Calculated properties

- Ge(100)-(2×1), with one OH and one H on each dimer, and every OH on the same side of the row, band of the O-H stretch of OH bonded to Ge (4 modes per cell) at the reacting site before the step O-H* + HfCl4 → O-HfCl3* + HCl, 1.3 nm² cell: r2SCAN+rVV10 average interatomic distance in the bonds that stretch 0.965 Å, axial component of the bond's Cartesian interatomic force constant 48.8 eV/Å²
- clean Al(111), band of the antisymmetric Hf-Cl stretch of Cl bonded to Hf (2 modes per cell) at the reacting site after the step HfCl4 → HfCl3* + Cl*, 1.1 nm² surface cell: DFT (PBEsol) (remark: the product may have lower forms) average interatomic distance in the bonds that stretch 2.328 Å
- Si(001)-2×1 with adsorbed H on all spectator sites, band of the Ge-N stretch of NH2 bonded to Ge (mixed with the wag of NH2 bonded to Ge; the higher in wavenumber of 2 such; one mode per cell) at the reacting site after the step NH3(g) → NH2* + H* (at the two atoms of one dimer (bare Ge and bare Ge)), 2.4 nm² surface cell: rev-vdW-DF2 (remark: the product may have lower forms) average interatomic distance in the bonds that stretch 1.875 Å
- hydroxylated m-HfO<sub>2</sub>(-111) with 2.3 terminal and 2.3 bridging OH groups per nm², band of the antisymmetric Hf-O stretch of O bonded to three Hf (mixed with the skeletal bend at Hf bonded to Cl and six O; one mode per cell) at the reacting site before the step O-H* + O-HfCl3* → (O)2HfCl2* + HCl (earlier: HfCl4 binds at O-H and loses Cl as HCl), 1.3 nm² surface cell: DFT (PBEsol) average interatomic distance in the bonds that stretch 2.021 Å
- amorphous SiO2 with 4.1 OH per nm², band of the antisymmetric C-H stretch of CH3 bonded to N (the 2nd highest in wavenumber of 3 such; one mode per cell) at the reacting site after the step O-H* + O-Hf(C5H5)(NMe2)2* → (O)2Hf(C5H5)(NMe2)* + HNMe2 (earlier: HfCp(NMe2)3 binds at O-H and loses NMe2 as HNMe2), 1.5 nm² cell: rev-vdW-DF2 (remark: one small patch, and a learned potential made the glass; the product may have lower forms) average interatomic distance in the bonds that stretch 1.104 Å
- ZnO(10-10) (wurtzite, hydroxylated, terminal OH 3.0/nm², bridging OH 3.0/nm², H<sub>2</sub>O 3.0/nm²), band of the symmetric O-H stretch of hydrogen-bonded OH2 bonded to Zn (4 modes per cell), 1.3 nm² surface cell: r2SCAN+rVV10 average interatomic distance in the bonds that stretch 1.004 Å, axial component of the bond's Cartesian interatomic force constant 32.2 eV/Å², d(H···O) 1.68 Å
- clean Si0.75Ge0.25(001)-2×1, band of the symmetric Si-H stretch of SiH2 bonded to Si (one mode per cell) at the reacting site after the step Si2H6(g) → Si2H5* + H* (at the two atoms of one dimer (bare Si and bare Si)), 2.4 nm² surface cell: r2SCAN+rVV10 (remark: the product may have lower forms) average interatomic distance in the bonds that stretch 1.484 Å, axial component of the bond's Cartesian interatomic force constant 16.7 eV/Å²
- hydroxylated α-Al<sub>2</sub>O<sub>3</sub>(0001) (15.3 bridging OH/nm²), band of the Hf-O stretch of O bonded to C and Hf (mixed with the motion of the slab's own bonds; one mode per cell) at the reacting site after the step O-H* + Hf(OMe)4 → O-Hf(OMe)3* + MeOH, 1.4 nm² surface cell: r2SCAN+rVV10 (remark: the product may have lower forms) average interatomic distance in the bonds that stretch 2.013 Å, axial component of the bond's Cartesian interatomic force constant 13.1 eV/Å²
- β-Si<sub>3</sub>N<sub>4</sub>(0001) functionalized with NH<sub>2</sub> at 6.0/nm² and NH at 6.0/nm², band of the antisymmetric C-H stretch of CH3 bonded to Si (2 modes per cell) at the reacting site after the step N-H* + SiMe2(NMe2)2 → N-SiMe(NMe2)2* + CH4, 1.5 nm² surface cell: r2SCAN+rVV10 (remark: the product may have lower forms) average interatomic distance in the bonds that stretch 1.095 Å, axial component of the bond's Cartesian interatomic force constant 29.9 eV/Å²
- TiN(111), with a full layer of O in the places of the next N, band of the symmetric Ti-O stretch of O bonded to three Ti (mixed with the motion of the slab's own bonds; the 2nd highest in wavenumber of 3 such; 11 modes per cell), 0.9 nm² cell: r2SCAN+rVV10 (remark: an idealized termination) average interatomic distance in the bonds that stretch 1.957 Å, axial component of the bond's Cartesian interatomic force constant 3.6 eV/Å²
- clean Ru(0001), band of the C-H stretch of CH3 bonded to Ru and Si (the highest in wavenumber of 3 such; 2 modes per cell) at the reacting site before the step Cl* + SiMe3* → SiMe3Cl (earlier: SiMe3Cl dissociates at its bond to Cl), 1.0 nm² surface cell: r2SCAN+rVV10 average interatomic distance in the bonds that stretch 1.094 Å, axial component of the bond's Cartesian interatomic force constant 30.2 eV/Å²
- (10-10) surface of AlN with one NH<sub>2</sub> group bonded to each outermost aluminum and one hydrogen atom to each outermost nitrogen, band of the symmetric N-H stretch of NH2 bonded to Al and Hf (one mode per cell) at the reacting site after the step N-H* + HfCl4 → N-HfCl3* + HCl, 0.9 nm² surface cell: r2SCAN+rVV10 (remark: the product may have lower forms) average interatomic distance in the bonds that stretch 1.021 Å
- clean Mo(110), band of the antisymmetric C-H stretch of CH2 bonded to C and S (mixed with the antisymmetric C-H stretch of CH3 bonded to C; one mode per cell) at the reacting site after the step EtSH → SEt* + H* (EtSH dissociates at a bond to H), 1.1 nm² surface cell: r2SCAN+rVV10 (remark: the product may have lower forms) average interatomic distance in the bonds that stretch 1.092 Å, axial component of the bond's Cartesian interatomic force constant 30.6 eV/Å², contribution of the assigned motion to the band 74 %
- hydroxyl-covered (0001) facet of hexagonal-phase La<sub>2</sub>O<sub>3</sub> (10.0 OH/nm²), band of the O-H stretch of hydrogen-bonded OH bonded to two La (one mode per cell), 1.2 nm² surface cell: r2SCAN+rVV10 (remark: one of several forms of this termination) average interatomic distance in the bonds that stretch 0.969 Å, axial component of the bond's Cartesian interatomic force constant 46.4 eV/Å², d(H···O) 2.12 Å
- clean Si0.5Ge0.5(001)-2×1, band of the symmetric Ge-H stretch of GeH3 bonded to Si (one mode per cell) at the reacting site after the step GeH4(g) → GeH3* + H* (at the two atoms of one dimer (bare Si and bare Si)), 2.5 nm² cell: DFT (PBEsol) (remark: the product may have lower forms) average interatomic distance in the bonds that stretch 1.537 Å